Simulation summary

| compound | space group | functional | r2SCAN band gap with spin-orbit coupling [eV] | observed |
|---|---|---|---|---|
| MgSb | Pbca | r²SCAN with spin–orbit coupling | 0.49 | - |
| Y3NTe3 | P21/c | r²SCAN with spin–orbit coupling | 1.30 | - |
| CsTl2F3 | Pmc21 | r²SCAN with spin–orbit coupling | 2.69 | - |
| gallium dibromide | R3c | r²SCAN with spin–orbit coupling | 3.56 | - |
| Na3Li3HgBr8 | R-3m | r²SCAN with spin–orbit coupling | 2.28 | - |
| cuprous oxide | Cmcm | r²SCAN with spin–orbit coupling | 0.71 | Cu2O (phase not stated): band gap 2.18 eV (4.2 K, direct, parity forbidden) |
| SrCaSb | I4/mmm | r²SCAN with spin–orbit coupling | 0.33 | - |
| Na5AlS4 | P21/m | r²SCAN with spin–orbit coupling | 3.38 | - |
| potassium palladium protactinium selenide (KPdPaSe3) | Cmcm | r²SCAN with spin–orbit coupling | 0.44 | - |
| cesium lithium lead chloride (CsLiPb2Cl6) | P1 | r²SCAN with spin–orbit coupling | 2.38 | - |
| K2Mg3H8 | C2/m | r²SCAN with spin–orbit coupling | 3.85 | - |
| Ca3BiBr3 | Pm-3m | r²SCAN with spin–orbit coupling | 1.43 | - |
| Mg2Cd3TeS4 | I-4m2 | r²SCAN with spin–orbit coupling | 1.31 | - |
| Cs4AuI2Br | P2/m | r²SCAN with spin–orbit coupling | 3.65 | - |
| C11H23N3OS2 | P-1 | r²SCAN with spin–orbit coupling | 3.14 | - |
| gallium borate | Pnma | r²SCAN with spin–orbit coupling | 4.52 | - |